When FeLaO$_4$ [P-1] is calculated with r²SCAN+SOC, the orbital moments (spins along [0.34 1 0.10], Fe) is 0.007 μB and the orbital moments (spins along [−0.39 −0.37 1], Fe) is 0.055 μB.
When GeMnNO [P4/nmm] is calculated with r²SCAN+SOC, the orbital moments (spins along a, Mn) is 0.001 μB.
We ran r²SCAN+SOC on the Y-Ta-Fe compound YTa$_2$Fe$_3$ [P4/mmm] and found that its orbital moments (spins along c, Y) is -0.005 μB and its orbital moments (spins along a, Y) is 0.001 μB.
When the Mo-Pd-In compound MoPd$_{12}$In$_3$ [P4/mmm] is calculated with r²SCAN+SOC, the orbital moments (spins along c, Mo) is 0.000 μB and the orbital moments (spins along a, Mo) is -0.006 μB.